Computed values

crystal & space group & system & functional & density of states within about 0.2 eV of the Fermi level [states/eV per atom] \\
\hline
3R-Ta2CS2 & R-3m, no. 166 & biaxial ε∥ = +3%, (0001) plane & OFR2 & 0.290 \\